Within hybrid DFT (HSE06), CrVO4-type TiPO4 in Cmcm is found to have a maximum local magnetic moment of 0.69 μ_B, a volume magnetization μ_0M of 0.00 T and a magnetic energy difference ΔE = E_other − E_FM (lowest-energy other order) of -21 meV per magnetic atom.

Within DFT (r2SCAN), RuReO4 in P2/c, No. 13 is found to have a maximum local magnetic moment of 0.67 μ_B, a volume magnetization μ_0M of 0.19 T, an abs((N_↑ − N_↓)/(N_↑ + N_↓)) at E_F of 63 % and a magnetic energy difference ΔE = E_other − E_FM (lowest-energy other order) of 13 meV per magnetic atom.

Within DFT (r2SCAN), MnPd2Sn3 in P-4m2, No. 115 is found to have a maximum local magnetic moment of 4.28 μ_B, a volume magnetization μ_0M of 0.40 T, an abs((N_↑ − N_↓)/(N_↑ + N_↓)) at E_F of 5 % and a magnetic energy difference ΔE = E_other − E_FM (lowest-energy other order) of 6 meV per magnetic atom.

Within DFT-PBE, FeTa3O2 in Cmcm is found to have a maximum local magnetic moment of 2.13 μ_B, a volume magnetization μ_0M of 0.00 T, an abs((N_↑ − N_↓)/(N_↑ + N_↓)) at E_F of 0.0 % and a magnetic energy difference ΔE = E_other − E_FM (lowest-energy other order) of -1 meV per magnetic atom.